At the r2SCAN+rVV10 level, Sc3CdN (space group Pm-3m) shows an energy above the convex hull of competing phases of -100 meV atom⁻¹ and a DOS at the Fermi level of 0.15 per eV per atom.
According to r2SCAN+rVV10, Th3Si3Br2 (space group C2/m) has an energy above the convex hull of competing phases of 61 meV atom⁻¹.
At the r2SCAN+rVV10 level, Cr2S3 (space group R-3c) shows an energy above the convex hull of competing phases of 6 meV atom⁻¹.
According to r2SCAN meta-GGA, LiSc2O3 (space group Immm) has an energy above the convex hull of competing phases of 37 meV atom⁻¹ and a DOS at the Fermi level of 0.26 per eV per atom.
According to r2SCAN meta-GGA, LaPdSn (space group P-62m) has an energy above the convex hull of competing phases of -46 meV atom⁻¹ and a DOS at the Fermi level of 0.24 per eV per atom.
At the r2SCAN+rVV10 level, ordered Hg0.25Zn0.75O (space group P2_1) shows an energy above the convex hull of competing phases of 51 meV atom⁻¹.
At the r2SCAN meta-GGA level, RbAsH2 (space group Pc) shows an energy above the convex hull of competing phases of 6 meV atom⁻¹.
According to r2SCAN meta-GGA, Ti2RuRh (space group Fm-3m) has an energy above the convex hull of competing phases of 31 meV atom⁻¹ and a DOS at the Fermi level of 0.83 per eV per atom.
At the r2SCAN meta-GGA level, Nb2RuH (space group I4/mcm) shows an energy above the convex hull of competing phases of 96 meV atom⁻¹ and a DOS at the Fermi level of 0.69 per eV per atom.
At the r2SCAN+rVV10 level, Sn2(SO4)F2 (space group P2) shows an energy above the convex hull of competing phases of 158 meV atom⁻¹.
At the r2SCAN meta-GGA level, VO2F (space group Cc) shows an energy above the convex hull of competing phases of 52 meV atom⁻¹.
At the r2SCAN meta-GGA level, Na7(HPO4)2(PO4) (space group Pmn2_1) shows an energy above the convex hull of competing phases of 40 meV atom⁻¹.
At the HSE06+D3 level, Si5H3Cl (space group P3) shows an energy above the convex hull of competing phases of 82 meV atom⁻¹.
At the r2SCAN meta-GGA level, TiP (space group P6_3/mmc) shows an energy above the convex hull of competing phases of 47 meV atom⁻¹ and a DOS at the Fermi level of 0.74 per eV per atom.
At the r2SCAN meta-GGA level, Na3MgPd2Cd4 (space group P4/mbm) shows an energy above the convex hull of competing phases of 65 meV atom⁻¹ and a DOS at the Fermi level of 0.32 per eV per atom.
According to r2SCAN+D4, AgBiSeS (space group Pmn21) has an energy above the convex hull of competing phases of 37 meV atom⁻¹.
According to r2SCAN+rVV10, LiGeBO4 (space group P63) has an energy above the convex hull of competing phases of 105 meV atom⁻¹.
At the r2SCAN+rVV10 level, infinite-layer SrFeO2 (space group P4/mmm) shows an energy above the convex hull of competing phases of 72 meV atom⁻¹.
According to r2SCAN+rVV10, Ca7Hg5O6Br12 (space group Pm) has an energy above the convex hull of competing phases of 23 meV atom⁻¹.
At the r2SCAN meta-GGA level, fergusonite LaNbO4 (space group C2/c) shows an energy above the convex hull of competing phases of -84 meV atom⁻¹.
According to r2SCAN+rVV10, La3Ac3B2N7 (space group Cm) has an energy above the convex hull of competing phases of 18 meV atom⁻¹.
At the r2SCAN meta-GGA level, CoRh2Zn (space group Fm-3m) shows an energy above the convex hull of competing phases of 8 meV atom⁻¹ and a DOS at the Fermi level of 0.80 per eV per atom.
According to r2SCAN+D4, Nb2NClF6 (space group Pma2) has an energy above the convex hull of competing phases of 25 meV atom⁻¹.
According to r2SCAN meta-GGA, Ti3Co3B2P (space group P-62m) has an energy above the convex hull of competing phases of 77 meV atom⁻¹ and a DOS at the Fermi level of 0.30 per eV per atom.
According to r2SCAN meta-GGA, Sc3CuC4 (space group Immm) has an energy above the convex hull of competing phases of 49 meV atom⁻¹ and a DOS at the Fermi level of 0.32 per eV per atom.
According to r2SCAN meta-GGA, LiSnP (space group R3m) has an energy above the convex hull of competing phases of 30 meV atom⁻¹.
At the r2SCAN+rVV10 level, Ca3N2H4 (space group R-3m) shows an energy above the convex hull of competing phases of 44 meV atom⁻¹.
At the optB86b-vdW level, Ba(IO3)2 (space group Cm) shows an energy above the convex hull of competing phases of 41 meV atom⁻¹.
According to r2SCAN meta-GGA, Hf2CBi (space group P6_3/mmc) has an energy above the convex hull of competing phases of 28 meV atom⁻¹ and a DOS at the Fermi level of 0.41 per eV per atom.
According to r2SCAN+rVV10, Tl3In3TeS2 (space group P31m) has an energy above the convex hull of competing phases of 45 meV atom⁻¹.
At the r2SCAN+rVV10 level, NbO2F (space group Cc) shows an energy above the convex hull of competing phases of 3 meV atom⁻¹.
At the r2SCAN meta-GGA level, La3IrPt2Sn3 (space group P-62m) shows an energy above the convex hull of competing phases of -44 meV atom⁻¹ and a DOS at the Fermi level of 0.30 per eV per atom.